First-principles data

Q: What does LDA give for ordered Mg0.875Zn0.125O in R-3m, No. 166 (remark: doubtful: it includes the strain energy of another functional's geometry)?
A: The E_form is -3.0 eV atom⁻¹.

Q: What does HSE06 give for Pd3AuY2 in P4mm, No. 99 (+0.5% [100] uniaxial strain) (remark: doubtful)?
A: The D(E) averaged from about 0.2 eV below to about 0.2 eV above E_F is 0.309 states/eV per atom.

Task: estimate the r2SCAN+D3(BJ) result for V2WSe4Te2 in P3m1, No. 156 (nonmagnetic calculation) (remark: doubtful: it includes the strain energy of another functional's geometry).
Answer: total energy referenced to the ferromagnetically initialised calculation 203.8 meV per V atom

Q: What does r2SCAN give for CuCaAsF in P4/nmm, No. 129 (at the lattice parameters of SrCuAsF)?
A: The D(E) averaged from about 0.2 eV below to about 0.2 eV above E_F is 0.411 states/eV per atom.